PET-OMat-S (machine-learned potential) predicts that Ge2Si5C(010) (Cm) (5.5 Å film) (remark: doubtful: the cells may differ in a second way, such as a distortion that only some of them made, so their differences needn't come from the stated change) has a surface energy of 0.97 J/m2. r2SCAN+D3(BJ) predicts that Te4AsP3S2 (Cm) (remark: doubtful) has a mean high-frequency relative permittivity of 19.14 and a zero-frequency electronic refractive index (directional average) of 4.375.